We ran r2SCAN meta-GGA on P substituting for O (3-fold site) in CsOsNO3 in Pnma (1 in 12) and found that its cell spin magnetic moment is 1 Bohr magnetons and its largest atomic spin magnetic moment is 0.417 Bohr magnetons.

We ran HISS on RuNi6Zn in P4/mmm and found that its DOS within ~0.4 eV of E_F is 0.574 states/eV per atom.

We ran MS2 on an Au substitutional on Ag in LaAg3Al2 in P6/mmm (16.7% Au-doped) and found that its DOS within ~0.4 eV of E_F is 0.539 states/eV per atom.

When BaAg5Ga2 in Immm is calculated with DFT (PBEsol), the E_form is -0.15 eV/atom.

When Li6AsP in Amm2 is calculated with r2SCAN meta-GGA, the atomic volume is 15.2 Å³/atom.

When S substituting for Se (next to 1 Al and 2 In) in CuIn4AlSe8 in P-42m (12.5% S) is calculated with BEEF-vdW, the computed largest gap near E_F is 0.260 eV and the computed HOMO-LUMO gap is 0.260 eV.

When a Cd substitutional on Hf (14-fold site) in Hf3AlN in Cmcm (substituted fraction x = 1/18) is calculated with OFR2, the DOS within ~0.4 eV of E_F is 0.510 states/eV per atom.

We ran r2SCAN+rVV10 on the (010) facet of CuGe2P3 in Imm2 (thickness t = 11.3 Å) and found that its surface formation energy is 1.09 J/m².

When a neutral Nb vacancy (site 3 of 5) in TaNb14Rh in P4/mmm (32-atom cell) is calculated with r2SCAN meta-GGA, the DOS within ~0.4 eV of E_F is 1.039 states/eV per atom.

When Ta2W4Mo in Cm is calculated with r2SCAN+SOC (remark: doubtful: it includes the strain energy of another functional's geometry), the E_form is -0.09 eV/atom.

We ran r2SCAN meta-GGA on MnPtNi4 in P2/m and found that its compression modulus is 197 GPa.

We ran r2SCAN+rVV10+SOC on V3Ga2C in P4132 and found that its E_form is -0.50 eV/atom.

When a neutral Nb vacancy in Nb4InTe4Se4 in F-43m (relative to the pure elements, supercell of 52 atoms) is calculated with DFT (PBEsol) (remark: doubtful: the cells may differ in a second way, such as a distortion that only some of them made, so their differences needn't come from the stated change), the E_f is 2.76 eV.

We ran BLYP on a Zr substitutional on Hf (site 3 of 3) in Hf5Ti2C7 in P-1 (substituted fraction x = 1/10) (remark: doubtful: it includes the strain energy of another functional's geometry) and found that its substitution energy is 0.17 eV.

We ran r2SCAN meta-GGA on Mo4GaSe8 in I-4m2 (remark: doubtful: the cell's symmetry or starting geometry may have kept it from a lower structure) and found that its DOS within ~0.4 eV of E_F is 0.461 states/eV per atom and its spin polarization near E_F is -30.09 %.

When a neutral Ca vacancy in CaMo2O4 in Cmcm (42-atom cell) is calculated with r2SCAN meta-GGA, the DOS within ~0.4 eV of E_F is 0.277 states/eV per atom.

We ran DFT (PBEsol) on Cr4Co3IrC2 in Cm and found that its density is 9.834 g/cm^3, its mean nearest-neighbor separation is 2.150 angstrom, its unit-cell edge length a is 16.77 angstrom, its unit cell dimension b is 2.663 angstrom, its c-axis lattice parameter is 4.564 angstrom and its lattice angle β of the conventional cell is 95.11 degrees.

We ran r2SCAN+SOC on the (100) facet of Sc2Pd2Sn in P4/mbm (thickness t = 15.0 Å) and found that its workfunction is 3.45 eV.

We ran DFT (PBEsol) on a Mn substitutional on Cu in quadruple perovskite SrFe4Cu3O12 in Im-3 (substituted fraction x = 1/6) (remark: doubtful: differences from other cells or methods may come from unequal k-meshes, smearings or other settings) and found that its largest atomic spin magnetic moment is 3.248 Bohr magnetons.

When ScCu6Si2 in P4/mmm is calculated with HSE06 hybrid DFT, the DOS within ~0.4 eV of E_F is 0.278 states/eV per atom.

When HfTaW2Si4C8 in Cm is calculated with DFT (PBEsol), the density is 8.117 g/cm^3, the mean nearest-neighbor separation is 1.941 angstrom, the unit-cell edge length a is 22.70 angstrom, the unit cell dimension b is 3.165 angstrom, the c-axis lattice parameter is 5.480 angstrom and the lattice angle β of the conventional cell is 103.6 degrees.

We ran MACE-MPA-0 (machine-learned potential) on As substituting for S (site 6 of 7) in W2V2S7Se in P3m1 (1 in 21) (remark: doubtful: it includes the strain energy of another functional's geometry) and found that its substitution energy is 1.36 eV.

When a Pd substitutional on Ni in Ti4Pt3NiGe4 in R3m (substituted fraction x = 1/4) is calculated with r2SCAN meta-GGA, the unit-cell edge length a is 4.165 angstrom, the c-axis lattice parameter is 40.81 angstrom, the mean dopant–neighbour distance over the 8 closest atoms is 2.565 angstrom and the relative change in volume per atom is 0.860 %.

When a (100) film of Li5CuO4 (about 10 Å thick (on the ordered crystal's own axes)) is calculated with HSE06 hybrid DFT, the computed minimum direct band gap is 2.801 eV.